Nb2Ta2AsN3 (No. 25) | WC | computed band gap: 0.00 eV
ScSnRbF6 (No. 1) | RS-DDH | computed band gap: 7.72 eV